Calculated properties

Rh incorporated at one Si lattice site in the surface plane of NiSi(010) with mixed Ni–Si termination (shortest axis b, longest axis c) was studied in BEEF-vdW on rescaled rev-vdW-DF2 geometries (remark: the same calculation in rev-vdW-DF2 missed its lab check on pure metals), where its ΔE_sub (Rh from Rh(s), Si to Si(s)) equals 0.72 eV and its energy change on moving the impurity to this site from an equivalent site 5.0 Å below the surface equals -1.00 eV.